First-principles data

## wurtzite AlN [P63mc], Ir on Al's site, charge 0, spin 1, about C3v symmetry, nucleus: N with 4 Al at 1.87 to 1.90 Å, 4.79 Å from the atom with the most spin, mean of 6 alike
r²SCAN on HSE06 geometries results
quadrupolar coupling constant CQ for nitrogen-14: -0.27 MHz
atomic spin population (Voronoi partitioning): 0.011 electrons